First-principles data

formula, symmetry, system, method, remark, me* [m_e], measured
Cd3HgZn2S6, Cm, -1.2% [100] uniaxial strain, DFT (PBE), -, 0.11, -
Sr2ZrHfO6, P4/mmm, -, r2SCAN meta-GGA, -, 0.53, -
CdZn3Te4, Cm, at 12 GPa, DFT (PBE), -, 0.23, -
GeSi3O8, C2, -, DFT (PBEsol), -, 0.59, -
NaBaZrNbO6, F-43m, -, DFT-LDA, -, 0.46, -
Ba3HfTi2O9, Amm2, -, PBE+U, -, 0.85, -
Ge4SSe3, Pm, -0.5% [010] uniaxial strain, rev-vdW-DF2, -, 0.25, -
silicon pyrophosphate (SiP2O7), P63/m, "biaxial ε∥ = +1%, (0001) plane", DFT-LDA, -, 0.70, -
Ba2HgB2O6, R-3m, -, mBJ, -, 0.54, -
WMo3S3Te5, Pm, under 1 GPa, GLLB-SC, doubtful, 0.59, -
HZO (HfZrO4), P21, -, DFT (PBEsol), -, 1.33, -
Zr3Si3N8, R-3m, -, vdW-DF-cx, -, 0.50, -
WMoO6, Cmm2, under 6 GPa, DFT (PBE), doubtful, 0.39, -
TiWO5, Pmn21, -, DFT (PBE), -, 0.84, -
SnSi6C7, R3m, -, GFN1-xTB (tight binding), -, 0.77, -
β-silicon nitride, P63/m, -3% axial strain along [1-100] at fixed cross-section, DFT (PBE), -, 0.50, "Si3N4 (amorphous): electron mass 0.5 m_e (film, approximate value)"